compound; symmetry; case; method; SOC-corrected G₀W₀ bandgap (HSE06 starting point) [eV]; conduction band edge spin splitting (HSE06+G0W0 with SOC) [eV]; separation between the CBM and the lowest empty d state in spin-orbit-corrected one-shot GW starting from HSE06 [eV]
MnF3; I41/a; start: HSE06; spin-polarised G0W0@HSE06 (with PBEsol+U's spin-orbit coupling added); 4.53; 2.56; 0.00